Computed values

compound; system; functional; remark; lattice thermal conductivity κ_L at 300 K including only the force-constant perturbation of the defect [W/(m K)]
4H-silicon carbide; Mo_C center, polytype 4H, h site, charge q = +2, relaxed off-site into a configuration resembling Mo_i–V_C, free-carrier scattering omitted, defect density 1e20/cm³, directional average; HSE06 (partly with r2SCAN force constants) + T-matrix and Boltzmann transport; "the same calculation in r2SCAN missed its lab check on dopants that give free carriers; the defect's scattering is probably a little low; from a small supercell, whose images affect the defect strongly"; 168